DFT results

Compound, Space group, Case, Theory, Remark, Result
amorphous Ga-Zn oxide (Ga:Zn = 1:2), -, "Zn atom (neighbours O at 1.82, 1.84 and 1.97 Å; nearest metal Zn at 2.75 Å; 2.13 Å from the defect) at an O vacancy (charge +2; the missing O was bonded to 2 Ga and 2 Zn; nearest metals Zn at 2.1 Å, Ga at 2.5 Å, Ga at 2.6 Å, Ga at 2.6 Å and Zn at 2.7 Å)", r2SCAN ΔSCF, "not checked against measurements; a learned potential made the glass; without the cell's charged background, about 0.2 eV higher per unit of positive charge", "Zn 2p chemical shift in binding energy, referenced to the average of all Zn sites in the defect-free film 0.13 eV"
Cl elimination from adsorbed SiHCl3 to adsorbed SiHCl2 on Si-terminated PtSi(011) (lattice axes b < a < c) carrying 5.1 F/nm², -, lateral cell area: 1.58 nm², harmonic transition-state theory on rev-vdW-DF2, "this method missed its lab check on clean surfaces' barriers; the surface itself rearranges; the layer rearranges into a higher form than its reference, and a lower one may exist", "log10 kb (s⁻¹ per site, unit coverages) at 300 °C -1.1"
amorphous In-Ga-Zn-O (In:Ga:Zn = 1:1:2), -, "O atom (bonded to 1 In, 1 Ga and 2 Zn; 2.99 Å from the defect) at an O vacancy holding one H (charge -1; as H on metal; the missing O was bonded to 2 In and 2 Zn; nearest metals Zn at 1.9 Å, In at 2.1 Å, Zn at 2.7 Å, In at 3.0 Å and Ga at 3.2 Å)", r2SCAN meta-GGA, "such values missed their lab check; a learned potential made the glass; metals trap two of the electrons, and in HSE06 such forms are almost never as stable as charge +1", C_Q(¹⁷O) 2.02 MHz; EFG tensor asymmetry 0.52
amorphous In-Zn oxide (In:Zn = 1:1), -, "O atom (neighbours Zn at 1.93 Å (which has 4 O), In at 2.07 Å (6 O), In at 2.08 Å (6 O), In at 2.29 Å (6 O)), defect-free, quenched sample 7, 1 eV broadening, energy scale calibrated to ZnO's measured peak", r2SCAN with a full core hole, such values missed their lab check; a learned potential made the glass, "leading-edge position of the O K-edge XAS at σ_abs = 0.25 Mb 532.03 eV; center of gravity of the O K-edge absorption from 528 to 548 eV 538.71 eV; E_peak (O K-edge XAS, peak 1 of 4) 533.3 eV; O K-edge XAS peak position (peak 2 of 4) 537.3 eV; photon energy at the 3rd of 4 O K-edge absorption maxima 539.9 eV; energy position of peak 4 of 4 in the O K-edge X-ray absorption near-edge structure 542.2 eV"
zinc-blende gallium(III) arsenide, -, "B_Ga–Zn_Ga, charge -1, atom: B with 4 As at 2.15 to 2.18 Å, part of the defect", HSE06 ΔSCF on r2SCAN geometries, "such values missed their lab check, which had only other elements; one k-point can split like atoms by about 0.3 eV", B 1s XPS chemical shift vs. B on the Ga site (q = 0) -0.30 eV
fcc Ir(111) / Ir2Si-terminated MnP-type IrSi(101) junction, -, "listed bottom to top, 12:3 surface-cell match, strain ≤ 1.8%, close-packed rows parallel", PBEsol + spin-orbit coupling + Landauer transport, the same calculation in r2SCAN missed its lab check on sharp joins of pure metals; an idealized interface; may not be converged, specific resistance 5.51 fΩ m²; average probability that an electron coming from the lower Ir is reflected 92.9 %; mean interface reflection probability for electrons from the upper IrSi 44.4 %; areal Landauer conductance 0.1246 ×10¹⁵ S/m²
3/4-ML Cl-covered GaN(0001) (ML = one Cl per top Ga), -, "ligand transfer Cl* + Hhfac → hfac* + HCl, which hands hfac to a top Ga atom (originally bonded to 3 N and 2 Cl), A = 1.05 nm² per surface cell", rev-vdW-DF2//r2SCAN+rVV10, r2SCAN+rVV10 missed its lab check on barriers; a higher saddle may lie on the way; a lower path may exist; includes a rearrangement after desorption; the polar slab has an unscreened field, "max_(i<j) (Ej − Ei) along the reaction path, including desorption 1.65 eV"
"dried amorphous SiO2 with strained, exposed Si sites and 1.4 free OH/nm²", -, "band of the antisymmetric Si-C stretch of CH3 bonded to Si (mixed with the rock of CH3 bonded to Si; 2 modes per cell) at the reacting site after the step O-H* + SiMe3(NMe2) → O-SiMe3* + HNMe2, A_cell = 1.5 nm²", r2SCAN+rVV10, "one small patch, and a learned potential made the glass; the product may have lower forms", average length of the stretching bonds 1.859 Å; Cartesian interatomic force constant along the bond 15.4 eV/Å²; proportion of the band due to the named motion 53 %
SnSe2/In2S3 heterobilayer with polar α-In2Se3-type In2S3, -, "1×1/1×1 stacking, polar layer strained to match, polarization pointing toward SnSe2 on its tetrahedral side", rev-vdW-DF2, not checked against measurements; sensitive to the choice of valence shells, interlayer binding energy 16.67 meV/Å^2; interlayer gap Δz between the interfacial atomic planes 2.980 Å
La2Si2O7 in the amorphous state, -, "reaction Si-O + HF → Si-F + H-O of one molecule with one Si-O bond, for one 1.63 Å Si–O bond chosen for a low-energy transition state, attacked Si bonded to 4 O, leaving O bonded to 1 Si and 2 La at 94° and 133° to that bond", PBE0-D3(BJ) on r2SCAN+rVV10 geometries, the same calculation in r2SCAN+rVV10 missed its lab check on reaction energies; a learned potential made the glass; other bonds change too; the search is unsure in glasses with a metal; the molecule splits at another bond first; the attacked bond doesn't fully break, "ΔE_rxn (vs. free molecule + empty glass, negative = favourable) -0.35 eV"
In2O3 in the amorphous state, -, "In atom (bonded to 6 O; 3.71 Å from the defect) at an O vacancy (charge +2; the missing O was bonded to 4 In; nearest metals In at 2.2 Å, In at 2.6 Å, In at 2.7 Å, In at 2.8 Å and In at 3.6 Å)", r2SCAN meta-GGA, "such values missed their lab check, which had only other elements; a learned potential made the glass; includes a lasting rearrangement of the glass", ¹¹⁵In nuclear quadrupole coupling constant (C_Q) 275 MHz; EFG tensor asymmetry 0.45
amorphous ternary oxide containing gallium and zinc in a mole ratio of 5 to 1, -, "O atom (neighbours Ga at 1.85 Å (which has 4 O), Ga at 1.92 Å (4 O), Ga at 1.99 Å (4 O); 2.22 Å from the defect) at an O vacancy (charge +2; the missing O was bonded to 4 Ga; nearest metals Ga at 1.9 Å, Ga at 2.1 Å, Ga at 2.2 Å, Ga at 2.4 Å and Ga at 3.6 Å), convolved with a 1 eV broadening function, energies calibrated on the observed peak of ZnO", r2SCAN with half a core hole, such values missed their lab check; a learned potential made the glass, "leading-edge position of the O K-edge XAS at σ_abs = 0.25 Mb 532.78 eV; center of gravity of the O K-edge absorption from 528 to 548 eV 538.96 eV; E_peak (O K-edge XAS, peak 1 of 2) 534.6 eV; O K-edge XAS peak position (peak 2 of 2) 537.9 eV"
cubic yttrium(III) oxide, -, "Si_Y, at the Y site with 6 O neighbors (average distance 2.28 Å), spin moment 1 μB in the 0 charge state and 0 μB in the -1 charge state, with the -1 charge state in a metastable structure", HSE06 hybrid DFT, one charge is never the lowest (negative U); a lower electronic state was found; the host also self-traps holes; such values missed their lab check, luminescence band width at 0 K for capture of a hole by the defect with charge -1 0.48 eV
"elementary step SiH2I2(ads) → SiH2I(ads) + I(ads) on CsCl-structured RuSi(110) terminated by both Ru and Si, at CO precoverage of 6.2 nm⁻²", -, lateral cell area: 0.97 nm², RPBE//rev-vdW-DF2, the saddle has no imaginary mode on a rigid slab; the clean surface's value is doubtful, "ΔEa,app (covered − clean), with gas-phase reference states 2.58 eV"
wurtzite aluminum nitride, -, "C_N–Y_Al, charge 0, spin 1/2, about C3v symmetry, nucleus: Al with 4 N at 1.89 to 1.95 Å, 7.15 Å from the atom with the most spin", r2SCAN on HSE06 geometries, -, ²⁷Al nuclear quadrupole coupling constant (NQCC) 3.69 MHz; spin-up minus spin-down electron count in the atom's Voronoi cell 0.001 electrons
GaF3(01-12) at its fivefold site, -, "ligand transfer F* + AlCl(CH3)2 → Cl* + AlF(CH3)2, which hands Cl to a top Ga atom (originally bonded to 5 F; already with 2 Cl in place of as many F), 2.01 nm² cell", rev-vdW-DF2//r2SCAN+rVV10, not checked against measurements; other bonds change too; the ligand ends on another atom, "energy change of reaction, separated reactants to products after desorption -0.54 eV"
monoclinic gallia, -, "Hg_Ga, charge +1, spin 1, on the Ga site with 6 O at a mean 2.00 Å, about Cs symmetry, nucleus: O with 2 Ga at 1.86 to 1.97 Å and 1 Hg at 2.15 Å, 2.15 Å from the atom with the most spin, mean of 2 alike", PBEsol on HSE06 geometries, -, ¹⁷O isotropic hyperfine coupling constant -16.0 MHz; uniaxial hyperfine constant b of the oxygen-17 nucleus (A∥ = a + 2b) -21.7 MHz; ¹⁷O quadrupole coupling constant 6.95 MHz; spin-up minus spin-down electron count in the atom's Voronoi cell 0.270 electrons
monoclinic hafnium dioxide, -, "Ca_Hf–Vac_O, at the O site with 3 Hf neighbors (average distance 2.08 Å), spin moment 1 μB in the -1 charge state and 0 μB in the -2 charge state, with the -2 charge state in a metastable structure", DD-r2SCAN, -, (2-/-) level relative to the valence band maximum 5.50 eV; (2-/-) level's depth below the conduction band minimum 1.08 eV
bare Ag(111), -, "surface Ag atom (bonded to 9 Ag, and to C of the adsorbate; 0.2 Å above the adsorbate-free surface's top heavy atom) beside the adsorbed product of the step AlMe3 → AlMe2* + Me*, coverage 0.87 per nm²", RPBE ΔSCF on r2SCAN+rVV10 geometries, "its lab check passed, but had no case like this; the product may have lower forms", "Ag 3d5/2 BE (vs. EF, one-point calibration to experiment) 368.16 eV; binding energy offset of the silver 3d5/2 photoemission peak from the substrate's own peak -0.16 eV"
initially bare ZrN(100) with 1.2 N per nm² removed and 3 F put in place of each, -, A = 0.84 nm² per surface cell, r2SCAN+rVV10, -, "average Bader charge, before surface modification, on surface Zr atoms that receive 1 added F 1.99 e; post-modification mean Bader charge of surface Zr bound to 1 added F 2.01 e; average backbond length to N before the modification for surface Zr bound to 1 of the added F (intact backbonds only) 2.263 Å; avg. Zr-N back bond length, modified surface, intact bonds, surface Zr with 1 added F 2.286 Å"
gas-phase reaction CHCCHCCO → CHCCHC + CO, -, -, r2SCAN+rVV10//PBE0-D3(BJ), "not checked against measurements; a species has a lower, rearranged form", 298 K enthalpy of reaction 409.9 kJ/mol
4H-SiC, P63mc, "Mg on Si's site next to interstitial F, 4H polytype, charge 0, spin 1/2, on the quasi-cubic site of Si, about Cs symmetry, nucleus: C with 3 Si at 1.85 to 1.86 Å and 1 Mg at 2.19 Å, with the most spin", r2SCAN on HSE06 geometries, in a test radical the isotropic part was over 25% off the all-electron value, isotropic ¹³C hyperfine coupling constant 100 MHz; anisotropic ¹³C HFC A_aniso (A∥ = A_iso + 2A_aniso) 57.5 MHz
O interstitial near the o-Hf0.5Zr0.5O2(100)/a-SiO2 interface, -, "1.3 Å past interface 1 into the amorphous SiO2, for q = 0 bound to 1 O + 1 Si, for q = -2 bound to 1 Hf + 1 Si", r2SCAN meta-GGA, one site in one model; shallow levels aren't counted, q_stable at EF = E_VBM of orthorhombic Hf0.5Zr0.5O2 0.00 e; favored charge state at EF = EC of orthorhombic Hf0.5Zr0.5O2 -2 e
rutile SnO2, P42/mnm, "In on Sn's site next to N on O's site, charge +4, C1 symmetry, local vibrational mode: the 3rd highest of 4", r2SCAN meta-GGA, may lie within the host's longitudinal optical band, "modal KE fraction (O neighbour, 1.26 Å from defect N) 0.42; modal KE fraction (O neighbour, 1.28 Å from defect N) 0.42; fraction of the mode's kinetic energy localized on the defect's N atom 0.15"
(100) LiF, -, "ligand transfer F* + SnCl2 → Cl* + SnFCl, which hands Cl to a top Li atom (originally bonded to 5 F), A = 1.18 nm² per surface cell", HSE06-D3(BJ)//r2SCAN+rVV10, r2SCAN+rVV10 missed its lab check on barriers; no saddle was found; the product has a lower form, activation energy from the adsorbed state 3.33 eV
amorphous Ga-Zn oxide (Ga:Zn = 1:5), -, "Zn atom (bonded to 5 O; 2.27 Å from the defect) at interstitial H (charge -1; as a hydroxyl; nearest metals Zn at 2.3 Å, Zn at 2.3 Å, Zn at 2.4 Å, Zn at 2.4 Å and Zn at 2.5 Å)", LAK on r2SCAN geometries, "such values missed their lab check; a learned potential made the glass; it may ionize in a larger cell; metals trap two of the electrons, and in HSE06 such forms are almost never as stable as charge +1; includes a lasting rearrangement of the glass", ⁶⁷Zn quadrupole coupling C_Q (eQV_zz/h) 17.0 MHz
H-occupied O vacancy in amorphous Sn-Zn oxide with Sn:Zn = 1:1, -, "Sn–H–Sn bridge in charge state -1, bonds of 1.79 and 2.18 Å, min. H···O separation 2.48 Å", r2SCAN meta-GGA, a learned potential made the glass; this method's wavenumbers just missed their lab check, top harmonic frequency among the H vibrations 1588 cm⁻¹; Bader atomic charge of H -0.46 e
the reaction Cu(P(CH3)3)(Cp)* → Cu(P(CH3)3)* + (Cp)* on Al-terminated θ-CuAl2(001) precovered with 6.6 CH3 per nm², -, 1.83 nm² cell, optB88-vdW//rev-vdW-DF2, "the same calculation in rev-vdW-DF2 missed its lab check on clean surfaces' barriers; the surface itself rearranges; the saddle has no imaginary mode on a rigid slab; the layer rearranges into a higher form than its reference, and a lower one may exist", activation energy from the adsorbed reactant 0.62 eV
N2 adsorbed on Mo(110) precovered with 1.1 PhMe per nm², -, lateral cell area: 1.75 nm², rev-vdW-DF2, -, smallest bond length between N of the adsorbate and Mo of the surface 2.07 Å; d_N–N of the adsorbed species 1.32 Å
atomic Mo adsorbed on Si-terminated Mo3Si(110) precovered with 14.8 Si per nm², -, 1.35 nm² cell, optB88-vdW//rev-vdW-DF2, the same calculation in rev-vdW-DF2 missed its lab check on clean surfaces; the layer has a lower arrangement that the search missed, "formation energy, Mo(s) reference 0.65 eV; weakening of adsorption relative to the clean surface (positive if weaker) -0.54 eV"
amorphous ternary oxide containing indium and gallium in a mole ratio of 1 to 5, -, "O atom (bonded to 1 In and 2 Ga; 3.19 Å from the defect) at interstitial H (charge -1; as H on metal; nearest metals Ga at 1.5 Å, In at 2.5 Å, Ga at 2.8 Å, Ga at 2.9 Å and Ga at 3.2 Å)", LAK on r2SCAN geometries, such values missed their lab check; a learned potential made the glass; usually not the lowest form at this charge, C_Q(¹⁷O) 4.93 MHz
amorphous In-Ga-Zn-O (In:Ga:Zn = 3:2:1), -, "Zn atom (bonded to 5 O at 2.00 to 2.12 Å), defect-free quenched configuration #4", r2SCAN with semicore states, "such values missed their lab check; a learned potential made the glass; the sign means little, as η is near 1", ⁶⁷Zn quadrupole coupling C_Q (eQV_zz/h) 14.9 MHz